barium platinate [Pm-3m] was studied in r2SCAN, where its G equals 72 GPa and its elastic modulus equals 188 GPa.
Within r2SCAN+rVV10, the (001) surface of calcium-ferrite-type CaGa2O4 [Pnma] is found to have a surface energy of 1.6 J/m2.
B2 CoGa [Pm-3m] was studied in r2SCAN, where its G equals 93 GPa and its elastic modulus equals 239 GPa.
Within HSE06, Cu₂CdSnTeSe₃ [Cm] is found to have a formation enthalpy of -0.5 eV per atom.